Calculated properties

formula & system & functional & remark & ΔE_ads for the molecularly adsorbed state (negative = stable) [eV] \\
\hline
methylated a-SiO2 slab modeling SiOCH, bearing 2.8 Si-CH3 groups and 1.4 OH groups per nm² & (1,3-cyclohexadiene)(methylcyclopentadienyl)iridium adsorbed, 1.45 nm² cell & r2SCAN+rVV10 & not checked against measurements; one patch of a glass that a learned potential made; the slab may have a lower form & -0.81 \\
clean Cu(111) & (cyclopentadienyl)trimethoxohafnium adsorbed on a full inhibitor layer of acetylacetone (enol) (bound by Hacac → C5H7O2* + ½ H2; 2.7 per nm²), less one molecule per cell,, 1.48 nm² cell & rev-vdW-DF2//r2SCAN+rVV10 & not checked against measurements; the inhibitors move aside, over an unknown barrier & -0.45 \\
amorphous HfO2 with 6.7 OH per nm² & HfCl4 adsorbed on a full inhibitor layer of butyl(dimethylamino)dimethylsilane (bound by SiMe2(nBu)(NMe2) + H* → SiC6H15* + C2H7N; 2.5 per nm²), 1.19 nm² cell & rev-vdW-DF2//r2SCAN+rVV10 & not checked against measurements; one patch of a glass that a learned potential made & -0.46 \\
clean W(110) & HfCl4 adsorbed on a full inhibitor layer of aniline (bound by aniline → C6H6N* + ½ H2; 2.7 per nm²), 1.48 nm² cell & rev-vdW-DF2//r2SCAN+rVV10 & not checked against measurements & -0.58 \\
a-Al2O3 with an OH site density of 7.2 sites/nm² & H2 adsorbed on a full inhibitor layer of trimethoxy(phenyl)silane (bound by SiPh(OMe)3 + H* → SiC8H11O2* + CH4O; 1.8 per nm²), 1.11 nm² cell & ωB97M-V//r2SCAN+rVV10 & r2SCAN+rVV10 missed its lab check on layers' densities and losses; one patch of a glass that a learned potential made; the slab has a lower form & -0.12 \\
amorphous Si3N4 with 4.3×10¹⁴ cm⁻² NH2 and 4.3×10¹⁴ cm⁻² NH & MoCl5 adsorbed on a full inhibitor layer of butyltrihydroxysilane (bound by Si(nBu)(OH)3 + NH2* → SiC4H11O3* + NH3; 3.4 per nm²), 1.16 nm² cell & rev-vdW-DF2//r2SCAN+rVV10 & not checked against measurements; its electronic state is in doubt; one patch of a glass that a learned potential made; the slab has a lower form & -0.56 \\
clean TiN (100) facet & bis(acetylacetonato)dicarbonylruthenium adsorbed on a full inhibitor layer of aniline (bound by aniline → C6H6N* + ½ H2; 4.5 per nm²), 1.78 nm² cell & rev-vdW-DF2//r2SCAN+rVV10 & not checked against measurements & -0.53 \\
clean CoSi2(111) whose top three atomic planes are Si, Co and Si, in that order & MoO2Cl2 adsorbed on a full inhibitor layer of butanethiol (bound by BuSH → C4H9S* + H*; 3.6 per nm²), less one molecule per cell,, 1.10 nm² cell & optB88-vdW//r2SCAN+rVV10 & not checked against measurements & -2.14 \\